Simulation summary

Within PBEsol, GaAlP₂ in P-4m2 (biaxially strained by -2% in the (001) plane) (remark: doubtful) is found to have a strain normal to the (001) plane of 1.901 %.
Within PBEsol, Bi2O2Se in I4/mmm (+2.25% biaxial strain in the (001) plane) is found to have a strain normal to the (001) plane of -1.671 %.
Within PBEsol, LaSF in P4/nmm (biaxially strained by -1.5% in the (001) plane) is found to have a strain normal to the (001) plane of 1.587 %.
rutile SnO2 in P42/mnm (+1.5% biaxial strain in the (001) plane) was studied in PBEsol, where its strain normal to the (001) plane equals -0.998 %.
Within PBEsol, CdAs₂ in I4₁22 (biaxially strained by -1.6% in the (001) plane) is found to have a strain normal to the (001) plane of 1.356 %.
Within PBEsol, GaB₂N₂P in I-4m2 (biaxially strained by +3.6% in the (001) plane) is found to have a strain normal to the (001) plane of -2.388 %.
D022-TiGa₃ (biaxially strained by +1% in the (001) plane) was studied in PBEsol, where its strain normal to the (001) plane equals -0.513 %.
Within PBEsol, InAl₂P₂As in I-4m2 (biaxially strained by -1.5% in the (001) plane) is found to have a strain normal to the (001) plane of 1.574 %.
Within r2SCAN, Si2GeSn in P-4m2 (-0.5% biaxial strain in the (001) plane) is found to have a strain normal to the (001) plane of 0.366 %.
ScInN₂ in P-4m2 (biaxially strained by -0.5% in the (001) plane) was studied in PBEsol, where its strain normal to the (001) plane equals 0.734 %.
CuAu-ordered GaAlN₂ in P-4m2 (biaxially strained by +1% in the (001) plane) was studied in PBEsol (remark: doubtful), where its strain normal to the (001) plane equals -1.093 %.
Ga₂AlNAs₂ in I-4m2 (biaxially strained by +2% in the (001) plane) was studied in PBEsol, where its strain normal to the (001) plane equals -2.141 %.
rutile-type IrO₂ (biaxially strained by +1.2% in the (001) plane) was studied in PBEsol, where its strain normal to the (001) plane equals -0.786 %.
CuAu-ordered Ga2PAs in P-4m2 (-1% biaxial strain in the (001) plane) was studied in PBEsol, where its strain normal to the (001) plane equals 0.881 %.
Within PBEsol, Mg₃ZnO₄ in P4/mmm (biaxially strained by -1.6% in the (001) plane) is found to have a strain normal to the (001) plane of 1.272 %.
Within PBEsol, rutile ZnF2 in P42/mnm (+3% biaxial strain in the (001) plane) is found to have a strain normal to the (001) plane of -2.556 %.
Within PBEsol, LiBSiO₄ in I-4 (biaxially strained by -0.8% in the (001) plane) is found to have a strain normal to the (001) plane of 0.708 %.
GaBP₂ in P-4m2 (biaxially strained by +2% in the (001) plane) was studied in PBEsol, where its strain normal to the (001) plane equals -1.292 %.
Within PBEsol, Ruddlesden-Popper Sr2TiO4 in I4/mmm (-2% biaxial strain in the (001) plane) is found to have a strain normal to the (001) plane of 1.377 %.
Within PBEsol, tetragonal HfH₂ (biaxially strained by -1.6% in the (001) plane) is found to have a strain normal to the (001) plane of 2.372 %.
InAl2N3 in I-4m2 (-4.5% biaxial strain in the (001) plane) was studied in PBEsol, where its strain normal to the (001) plane equals 5.104 %.
Within r2SCAN, B₂NAs in P-4m2 (biaxially strained by -1% in the (001) plane) is found to have a strain normal to the (001) plane of 0.413 %.
Within r2SCAN, HfSiC2 in P-4m2 (-2% biaxial strain in the (001) plane) is found to have a strain normal to the (001) plane of 1.711 %.
CdZnS₂ in P-4m2 (biaxially strained by -2.4% in the (001) plane) was studied in PBEsol, where its strain normal to the (001) plane equals 3.114 %.
cristobalite-type BAsO₄ (biaxially strained by +1% in the (001) plane) was studied in r2SCAN, where its strain normal to the (001) plane equals -0.820 %.
Within PBEsol, alpha-LiFeO2-type LiInO₂ (biaxially strained by +1% in the (001) plane) is found to have a strain normal to the (001) plane of -1.484 %.
Within PBEsol, LaIrSi₃ in I4mm (biaxially strained by +1% in the (001) plane) is found to have a strain normal to the (001) plane of -0.767 %.
Al₂PAs in P-4m2 (biaxially strained by +1% in the (001) plane) was studied in PBEsol, where its strain normal to the (001) plane equals -1.032 %.
B₃N₂As in I-4m2 (biaxially strained by +1.6% in the (001) plane) was studied in PBEsol, where its strain normal to the (001) plane equals -0.831 %.
Sn2GeSi in P-4m2 (+1.2% biaxial strain in the (001) plane) was studied in r2SCAN, where its strain normal to the (001) plane equals -1.006 %.
Within PBEsol, NaZnAs in P4/nmm (biaxially strained by -2.25% in the (001) plane) is found to have a strain normal to the (001) plane of 1.429 %.
tetragonal SiS₂ (biaxially strained by -4.5% in the (001) plane) was studied in PBEsol, where its strain normal to the (001) plane equals 5.161 %.